compound  method  result
ZrTe2(0001) (P-3m1) on a CdS(111)A (F-43m) substrate  r²SCAN+rVV10  shortest distance across the interface 3.16 angstrom; interface dipole (ID) -0.33 eV
ZrO2(110) (Fm-3m) on a C(110) (Fd-3m) substrate  r²SCAN+rVV10  shortest distance across the interface 1.47 angstrom